GaAl4P4As [Cm], neutral Al-on-P antisite (site 2 of 4), 30-atom cell; mBEEF (remark: doubtful: the cell isn't fully relaxed); net spin moment of the cell: 2 μB; largest spin moment on one atom: 0.181 μB
FeCo4, (0001)-oriented film, about 8 Å thick ({111} on the underlying cubic axes); GGA-PBEsol; work function: 4.4 eV
Fe3Co3Ni [I4mm]; r²SCAN; density of states within about 0.2 eV of the Fermi level: 0.667 states/eV per atom; spin polarisation near the Fermi level: -58.91 %; largest spin moment on one atom: 2.912 μB
(11-20) Sr6Pt2Pd surface [P-31m], 11.0 Å film; MACE-MPA-0 (machine-learned potential); surface energy: 0.4 J/m²
chalcopyrite-type CuPN2, Pt_P defect, 1 in 8; LC-ωPBE (remark: doubtful); calculated widest gap near the Fermi level: 4.935 eV
Pd3Ni3Sn2 [Pmmm], V_Pd^{0} defect (next to 6 Ni, 2 Pd and 4 Sn), 32-atom cell; GGA-PBEsol; density of states within about 0.4 eV of the Fermi level: 0.730 states/eV per atom
LiMnSb [P4/nmm]; AM05; largest spin moment on one atom: 3.944 μB
NbVMo3 [Cmcm], (001) surface, 4.4 Å film; BEEF-vdW; work function: 4.6 eV